Computed values

monoclinic Mg₂Ge₄Te₂SSe₃ (#8)
functional: PBEsol
mean atomic volume: 22.6 Å³ per atom